First-principles data

r2SCAN+D3(BJ) gives TlGaSSe [P6₃mc] ([112̄0] axis strained uniaxially by +1.2%) a volume per atom of 26 Å3/atom.

HSE06+D3 predicts that C₆H₆INO [P2₁] (at 1.5 GPa) has a volume per atom of 11 Å3/atom.